Calculated properties

hydroxylated monoclinic HfO2(-111), with 2.3 terminal OH and 2.3 bridging OH per nm², surface Hf atom (bonded to 7 O; 1.5 Å below the adsorbate-free surface's top heavy atom) beside intact adsorbed Ti(OMe)4, coverage 0.76 per nm² by r²SCAN on r²SCAN+rVV10 geometries (remark: a bond of the surface opens) → Q_Bader of Hf (ground state) 2.67 e, Hf Bader charge (core-hole state, incl. hole charge) 2.83 e